DFT results

In₁₁S₁₆ [R3̄m] was studied in r2SCAN, where its ω_log (r2SCAN) equals 13.8 meV, its clean-limit London penetration depth (r2SCAN) equals 123 nm, its coherence length ξ of the defect-free superconductor calculated with the r2SCAN functional equals 556 nm, its superconducting gap variation over the Fermi surface (r2SCAN) equals 61 % and its λ_ep⟨(ħω)²⟩ with the r²SCAN functional equals 217 meV².